When AuAg2IrBa8 in P2/m is calculated with r2SCAN meta-GGA, the states at Fermi level with spin-orbit coupling is 0.67 per eV per atom.
We ran r²SCAN+rVV10 on Rb4Au2IBr in P2/m and found that its energy above hull is 67 meV/atom, its cohesive energy is 2.72 eV/atom, its density is 4.61 g/cm³ and its formation energy with spin-orbit coupling is -0.949 eV/atom.
When AuPd4Sc5 in P4/mmm is calculated with r2SCAN meta-GGA, the plasma frequency is 6.00 eV, the rms Fermi velocity is 6.27 ×10⁵ m/s, the resistivity times mean free path is 8.85 ×10⁻¹⁶ Ω m², the lowest plasma frequency is 5.69 eV, the highest plasma frequency is 6.16 eV and the resistivity times mean free path along best axis is 8.46 ×10⁻¹⁶ Ω m².
We ran r2SCAN meta-GGA on Np4Na3O12 in C2/c and found that its formation energy is -2.96 eV per atom.
We ran r2SCAN meta-GGA on ZnPb3Sr5O12 in P-62m and found that its mean Bader charge (Sr) is 1.60 e, its mean Bader charge (Pb) is 2.06 e, its mean Bader charge (Zn) is 1.13 e and its mean Bader charge (O) is -1.28 e.
When Al2HgCsCl8 in R-3 is calculated with r²SCAN+rVV10, the hole mass (in the ab plane) is 12 m_e and the hole mass (along c) is 31 m_e.
When Ga2Mn3Lu3Si in P-62m is calculated with r2SCAN meta-GGA, the shear modulus is 62.3 GPa, the Young's modulus is 149 GPa, the Poisson ratio is 0.20, the density is 8.44 g/cm³, the hydrostatic bulk modulus is 82.2 GPa and the universal anisotropy index is 0.47.
We ran r²SCAN + spin-orbit coupling on InAcTe2 in R-3m and found that its r2SCAN gap with the coupling is 0.79 eV.
When AlRhSc4 in F-43m is calculated with r2SCAN meta-GGA, the nearest neighbours (Sc–Rh) is 2.62 Å, the nearest neighbours (Al–Al) is 2.86 Å and the nearest neighbours (Sc–Al) is 3.03 Å.
We ran r2SCAN meta-GGA on Be4PtLi in F-43m and found that its states at the Fermi level is 0.29 per eV per atom.
When the 121Sb Mössbauer resonance in stibiocolumbite (NbSbO4) is calculated with r2SCAN meta-GGA, the isomer shift against InSb (Sb) is -5.20 mm/s, the quadrupole coupling (Sb) is 15.00 mm/s, the field gradient Vzz (Sb) is -34.2 ×10²¹ V/m² and the field gradient's asymmetry (Sb) is 0.24.
When ordered Zr2CTe0.5Se0.5 in P-6m2 is calculated with r2SCAN meta-GGA, the formation energy is -1.22 eV per atom.
When CeY2N3 in P-3m1 is calculated with r2SCAN meta-GGA, the formation energy is -1.86 eV per atom.
When C17H19IrOS in P-1 is calculated with r²SCAN+rVV10 shifted to the HSE06 gap, the refractive index at 589 nm (at 7° from b) is 1.88, the refractive index at 589 nm (nearly perpendicular to the bc plane) is 1.95 and the refractive index at 589 nm (at 17° from c) is 2.05.
When C13H14Co in Pc is calculated with r²SCAN+rVV10, the mean Bader charge (Co) is 0.76 e, the mean Bader charge (C) is -0.11 e and the mean Bader charge (H) is 0.04 e.
We ran r2SCAN meta-GGA on Hg2TlRbF8 in P2/m and found that its field gradient Vzz (Rb) is -1.31 ×10²¹ V/m², its field gradient's asymmetry (Rb) is 0.91, its quadrupole coupling size (Rb) is 4.21 MHz, its highest NQR line (Rb) is 2.38 MHz, its field gradient Vzz (Tl) is 47.2 ×10²¹ V/m² and its field gradient's asymmetry (Tl) is 0.48.